{"formula": "monoclinic ZnRu₂La₆", "sg": "C2/m", "case": "Ga_Zn defect, 1 of 4 replaced", "xc": "r2SCAN", "density of states N(E) averaged over approximately EF ± 0.4 eV [states/eV per atom]": 0.948}
{"formula": "(001) orthorhombic Zn₈Ag₂Ir surface", "sg": "Immm", "case": "t_film = 11.4 Å", "xc": "LDA", "remark": "doubtful: it includes the strain energy of another functional's geometry", "E_surf [J m-2]": 1.57}
{"formula": "cubic Mg₂Ca₆N", "sg": "Fm3̄m", "case": "neutral V_Ca defect, relative to the pure elements, supercell of 36 atoms", "xc": "rev-vdW-DF2", "remark": "doubtful: it includes the strain energy of another functional's geometry", "E_form [eV]": 1.37}
{"formula": "rhombohedral ZnCu₆", "sg": "R3̄", "case": "Hg_Zn defect, 1 of 4 replaced", "xc": "BEEF-vdW", "remark": "doubtful: it includes the strain energy of another functional's geometry", "substitution energy E_sub [eV]": 1.20}
{"formula": "CoNi", "case": "(001) film, about 8 Å thick ({10-11} on the underlying hexagonal axes), with Ir for the outermost Co", "xc": "PBEsol", "vacuum work function [eV]": 5.52}
{"formula": "orthorhombic AlGaIn₃Sb₅", "sg": "Imm2", "xc": "r2SCAN+SOC", "calculated bandgap energy [eV]": 0.15}
{"formula": "trigonal Ti₃Sr₂BaO₉", "sg": "P3̄m1", "case": "neutral V_Ti defect (site 1 of 2), 30-atom supercell", "xc": "r2SCAN", "average displacement of first-nearest-neighbor atoms away from the defect site [Å]": 0.180, "max. displacement of host atoms [Å]": 0.229}
{"formula": "rhombohedral Al₅Mo", "sg": "R3̄c", "case": "W_Mo defect, 1 of 8 replaced", "xc": "HSE06", "density of states N(E) averaged over approximately EF ± 0.4 eV [states/eV per atom]": 0.208}
{"formula": "NiBiAsO5", "sg": "P-1", "case": "Ag substituting for Ni, 1 in 4", "xc": "PBEsol", "remark": "doubtful: the cell isn't fully relaxed", "total magnetic moment per cell [Bohr magnetons]": 5, "maximum local spin moment [Bohr magnetons]": 1.533}
{"formula": "tetragonal ReLaK₂N₄", "sg": "I4̄", "xc": "PBEsol", "me* [m_e]": 0.89}
{"formula": "(001) cubic Al₅Se₈ surface", "sg": "F4̄3m", "case": "t_film = 10.4 Å", "xc": "HSE06", "calculated bandgap energy [eV]": 0.00}
{"formula": "SnSi7", "sg": "P21/m", "case": "Al substituting for Sn, 12.5% Al", "xc": "HSE06", "density of states N(E) averaged over approximately EF ± 0.4 eV [states/eV per atom]": 0.086}
{"formula": "TaS2", "sg": "R-3m", "case": "Li substituting for Ta, 1 in 8", "xc": "LDA", "remark": "doubtful", "density of states N(E) averaged over approximately EF ± 0.4 eV [states/eV per atom]": 0.356}
{"formula": "(100) tetragonal Ag₄Pd₂Ba surface", "sg": "I4/mmm", "case": "t_film = 10.5 Å", "xc": "r2SCAN+SOC", "density of states N(E) averaged over approximately EF ± 0.2 eV [states/eV per atom]": 0.327}
{"formula": "tetragonal Pt₁₄RhW", "sg": "P4/mmm", "case": "neutral V_Pt defect (site 1 of 5), 32-atom supercell", "xc": "r2SCAN", "density of states N(E) averaged over approximately EF ± 0.4 eV [states/eV per atom]": 1.199}
{"formula": "(100) orthorhombic In₃Ru surface", "sg": "Pnma", "case": "t_film = 7.3 Å", "xc": "HISS", "calculated bandgap energy [eV]": 0.00}
{"formula": "monoclinic AlGa₇As₂Sb₆", "sg": "Pm", "case": "neutral V_Sb defect (site 5 of 6), relative to the pure elements, supercell of 32 atoms", "xc": "MS-B86bl", "remark": "doubtful: it includes the strain energy of another functional's geometry", "E_form [eV]": 2.47}
{"formula": "orthorhombic InAuCu", "sg": "Imma", "xc": "PET-OMat-S (machine-learned potential)", "mean atomic volume [Å³ per atom]": 19.7}
{"formula": "monoclinic GaAl₅Pt₈Ca₄Si₂", "sg": "C2", "case": "closely spaced impurity pair", "xc": "LDA", "density of states N(E) averaged over approximately EF ± 0.4 eV [states/eV per atom]": 0.478}
{"formula": "(001) monoclinic ordered Sn₀.₅Ge₀.₅ surface", "sg": "P2₁", "case": "H-capped slab of thickness 15.1 Å", "xc": "PBEsol", "surface formation energy with respect to the bulk and H₂ molecules [J m-2]": 0.716}
{"formula": "orthorhombic silver selenide (Ag₂Se)", "sg": "Pnma", "case": "(010) slab, t_film = 7.2 Å", "xc": "r2SCAN+D3(BJ)-ATM", "conduction band minimum below the vacuum level [eV]": 4.82}
{"formula": "cubic Ni₇Pd", "sg": "Fm3̄m", "case": "neutral Pd_Ni defect (next to 12 Ni), 32-atom supercell, Ni-rich conditions", "xc": "PET-OMat-S (machine-learned potential)", "E_form [eV]": -0.28}
{"formula": "monoclinic Cr₃Ca₂O₈", "sg": "C2/m", "case": "neutral V_O defect (site 2 of 3), 26-atom supercell", "xc": "r2SCAN+rVV10", "spin polarisation in the vicinity of the Fermi level [%]": 100, "total magnetic moment per cell [Bohr magnetons]": 14, "maximum local spin moment [Bohr magnetons]": 2.135}
{"formula": "tetragonal PtPdGe", "sg": "P4/nmm", "xc": "PBEsol", "mean atomic volume [Å³ per atom]": 15.6}